First-principles data

1. saddle point for the gas-phase Al(CH3)2Cl + Si2H6 → AlH(CH3)Cl + CH3SiH2SiH3 ligand-exchange reaction, singlet reaction channel: ωB97X-D3(BJ) Al···C separation in the bond undergoing cleavage 2.06 Å, Mayer bond order for the Al-C bond being cleaved 0.66, Si···H separation in the bond undergoing cleavage 1.71 Å, Mayer bond order for the Si-H bond being cleaved 0.41, length of the developing aluminum–hydrogen bond 1.65 Å, forming-bond Al-H Mayer BO 0.48
2. ligand-exchange pathway from Al(C2H5)3 + SiH2Cl2 to Al(C2H5)2Cl + SiH2ClCH2CH3 in the gas phase: ωB97X-D3(BJ) Al–C bond distance (reacting bond, first reactant) 1.96 Å, first-reactant Mayer bond order for the Al–C bond that undergoes reaction 1.03, net charge on the Al atom in reactant 1 by Hirshfeld partitioning 0.57 e, internuclear distance of the reacting Si–Cl bond in the second reactant 2.04 Å, Si–Cl Mayer bond order in the second reactant (reacting bond) 1.18, Si Hirshfeld charge (reactant 2) 0.35 e
3. gaseous AlEt⁺, doublet, cation of: ethylaluminium: ωB97X-D3(BJ) distance between the central Al atom and a coordinating C atom 2.033 Å
4. ligand-exchange pathway from Al(C2H5)3 + Al(CH3)3 to Al(C2H5)2(CH3) + Al(C2H5)(CH3)2 in the gas phase: ωB97X-D3(BJ) Al-C bond length in the first product (bond formed by the reaction) 1.96 Å, MBO(Al–C) for the new bond in the first product 1.08, q_Al (Hirshfeld, product 1) 0.58 e, Al-C bond length in the second product (bond formed by the reaction) 1.96 Å, Mayer bond order between the newly bonded Al and C atoms in the second product 1.01, q_Hirshfeld(Al) in product 2 0.58 e
5. gaseous Al(C2H5)2(acac), acac: acetylacetonate: PBE0-D3(BJ) central Al to ligand C bond distance 1.963 Å, central Al to ligand O bond distance 1.847 Å, IAO charge on the central Al 1.21 e, q_Bader of the central Al 2.41 e
6. reactant complex of the gas-phase ligand exchange RhCp(CO)2 + AlCl3 → RhCl(CO)2 + AlCpCl2, multiplicity = 1: ωB97X-D3(BJ) Al-C internuclear distance for the bond formed in going from reactants to products 3.11 Å, Al-C Mayer bond order (bond formed by the reaction) 0.05
7. gaseous AlMe2(StBu), name: (tert-butanethiolato)dimethylaluminium: ωB97X-D3(BJ) distance between the central Al atom and a coordinating C atom 1.952 Å, distance between Al and S 2.178 Å, angle between two Al–C bonds 121 degrees, smallest angle subtended at aluminum by its carbon and sulfur neighbours 113 degrees, maximum C-Al-S angle 126 degrees
8. Al(CH3)3···SiH(NH2)3 reactant complex on the gas-phase pathway to AlH(CH3)2 + Si(CH3)(NH2)3, singlet; second reactant: a molecular model of a hydride on nitride; surface modeled: silicon nitride: ωB97X-D3(BJ) Al-C internuclear distance for the bond broken in going from reactants to products 1.98 Å, aluminum-carbon bond order from Mayer analysis for the bond that the reaction breaks 1.03, Si-H internuclear distance for the bond broken in going from reactants to products 1.48 Å, silicon-hydrogen bond order from Mayer analysis for the bond that the reaction breaks 0.97, Al-H internuclear distance for the bond formed in going from reactants to products 3.59 Å, Al-H Mayer bond order (bond formed by the reaction) 0.00
9. intermediate complex in the ligand exchange Al(C2H5)3 + Al(CH3)3 → Al(C2H5)2(CH3) + Al(C2H5)(CH3)2 in the gas phase, total spin 0, having both the existing and the new bonds: ωB97X-D3(BJ) Al-C distance (shorter bond that the reaction breaks) 2.13 Å, Al-C Mayer bond order (shorter bond that the reaction breaks) 0.55, Al-C distance (longer bond that the reaction breaks) 2.14 Å, Al-C Mayer bond order (longer bond that the reaction breaks) 0.56, Al–C distance for the shorter bond formed in the reaction 2.12 Å, Al–C bond order (Mayer) for the shorter of the bonds formed in the reaction 0.66
10. gaseous Al(hfac)(CH3)2, hfac: hexafluoroacetylacetonate: PBE0-D3(BJ) central Al to ligand C bond distance 1.945 Å, central Al to ligand O bond distance 1.877 Å, IAO charge on the central Al 1.24 e, q_Bader of the central Al 2.42 e
11. gaseous AlMe(NH2)2, name: diamido(methyl)aluminium: ωB97X-D3(BJ) distance between Al and C 1.950 Å, distance between the central Al atom and a coordinating N atom 1.777 Å, C-Al-N bond angle 121 degrees, angle between two Al–N bonds 119 degrees
12. gaseous AlMeCl2⁺, doublet, cation of: dichloro(methyl)aluminium: ωB97X-D3(BJ) distance between Al and C 2.248 Å, distance between the central Al atom and a coordinating Cl atom 2.019 Å, smallest angle subtended at aluminum by its carbon and chlorine neighbours 106 degrees, maximum C-Al-Cl angle 107 degrees, angle between two Al–Cl bonds 147 degrees
13. the transition state of the gas-phase protolysis AlH(CH3)2 + N2H4 → AlH(NH2NH)(CH3) + CH4, singlet path: ωB97X-D3(BJ) Al···C separation in the bond undergoing cleavage 2.18 Å, Mayer bond order for the Al-C bond being cleaved 0.58, H···N separation in the bond undergoing cleavage 1.35 Å, Mayer bond order for the H-N bond being cleaved 0.38, length of the developing aluminum–nitrogen bond 1.92 Å, forming-bond Al-N Mayer BO 0.74
14. transition state of the gas-phase ligand exchange Mo(CH2CHCH2)Cp(CO)2 + Al(CH3)3 → Mo(CH2CHCH2)(CH3)(CO)2 + Al(CH3)2Cp, step 1 of 2 on the singlet surface: ωB97X-D3(BJ) Al-C internuclear distance for the bond formed in going from reactants to products 2.36 Å, Al-C Mayer bond order (bond formed by the reaction) 0.41
15. gaseous AlMe(OH)2⁺, doublet, cation of: dihydroxo(methyl)aluminium: ωB97X-D3(BJ) distance between Al and C 2.247 Å, distance between the central Al atom and a coordinating O atom 1.635 Å, C-Al-O bond angle 102 degrees, angle between two Al–O bonds 157 degrees
16. product adduct in the gas-phase ligand-exchange reaction of Zn(CH3)2 with AlH3 to give ZnH(CH3) and AlH2(CH3), multiplicity = 1: ωB97X-D3(BJ) Al-C internuclear distance for the bond formed in going from reactants to products 1.95 Å, Al-C Mayer bond order (bond formed by the reaction) 1.10